Calculated properties

Compound	Symmetry	System	Functional	Calculated largest spacing between adjacent energy levels near the Fermi level [eV]	Calculated ε(lowest unoccupied) − ε(highest occupied) [eV]
TlSnBr3	Cmcm	-	r2SCAN+rVV10	1.835	1.835
CdHg3S3Se	R3m	Bi-for-Hg substitution (BiHg) (next to 1 S and 3 Se), 1 of 12 replaced	HSE06	0.522	0.000